DFT results

GGA-PBE predicts that TbN [Fm-3m] (-0.8% [111] uniaxial strain) (remark: doubtful) has a density of states N(E) averaged over approximately EF ± 0.2 eV of 1.042 states/eV per atom and a spin polarisation in the vicinity of the Fermi level of -93.46 %.
GGA-PBEsol predicts that H-LaBO3 [P21/m] has a reciprocal of the direction-averaged inverse hole effective mass of 1.401 m_0.
WC predicts that ZnTlGaO4 [R3m] (1.5 GPa) (remark: doubtful) has a reciprocal of the direction-averaged inverse hole effective mass of 1.880 m_0.
PBE+D3(BJ) gives NbSSe [P6_3mc] a bulk elastic modulus of 53 GPa.
LDA predicts that Ge5SSeTe3 [Cm] (+3% uniaxial strain along [010], other dimensions held) has an energy difference ΔE with respect to the unstrained lattice of 7.189 meV/atom and a stress along the uniaxial loading direction (positive for tension) of 3.147 GPa.
GGA-PBEsol predicts that FeNiHf2O6 [R3] (+3% (0001) biaxial strain) (remark: doubtful) has an energy difference ΔE with respect to the unstrained lattice of 21.21 meV/atom.
GGA-PBEsol predicts that Sc3In2AlN6 [P3m1] has a volume per atom of 11.2 Å^3/atom.
PET-MAD-S 1.6 (machine-learned potential) predicts that NbSiC2 [Pm] has an enthalpy of formation of -0.04 eV atom⁻¹.
PET-OMat-S (machine-learned potential) predicts that tetragonal BaTiO3 (+5.4% shear deformation between [110] and [001]) (remark: doubtful: the cells may differ in a second way, such as a distortion that only some of them made, so their differences needn't come from the stated change) has an energy difference ΔE with respect to the unstrained lattice of 7.248 meV/atom and a shear stress τ of 4.318 GPa.
LDA gives ZrTi3O8 [P-4m2] a computed band gap of 2.00 eV.
vdW-DF predicts that Mg6CdZnO8 [C2/m] (under uniaxial strain of +2.25% in the [100] direction, other dimensions fixed) has a reciprocal of the direction-averaged inverse hole effective mass of 1.107 m_0, an energy difference ΔE with respect to the unstrained lattice of 4.769 meV/atom and a stress along the uniaxial loading direction (positive for tension) of 6.208 GPa.
GGA-PBE gives Ti2TaWN4 [P3m1] (+3% biaxial strain in the (0001) plane, other dimensions held) a density of states N(E) averaged over approximately EF ± 0.2 eV of 0.443 states/eV per atom.